DFT results

orthorhombic FeSbO₄ (space group Pnc2) / r2SCAN+U / net spin moment: 0.00 μB per atom